DFT results

With DFT-r2SCAN, we obtain for TaSb$_{2}$ [I4/mmm, #139] (cell parameters taken from HfSb$_{2}$) a resistivity times mean free path, ρλ (along c) of 10.35 10⁻¹⁶ Ω m².
With DFT-PBEsol, we obtain for BaMg$_{2}$AgGa [I4mm, #107] (remark: doubtful: it relaxed to a cell whose proportions differ from the given one's by over 8%) a resistivity times mean free path, ρλ (along c) of 16.77 10⁻¹⁶ Ω m².
Calculations on SrCa$_{2}$Zn$_{3}$ [P4/mmm, #123] with DFT-r2SCAN yield a resistivity times mean free path, ρλ (along c) of 14.35 10⁻¹⁶ Ω m².
Calculations on AlB$_{2}$ [P6/mmm, #191] with DFT-r2SCAN yield a resistivity times mean free path, ρλ (along c) of 6.753 10⁻¹⁶ Ω m².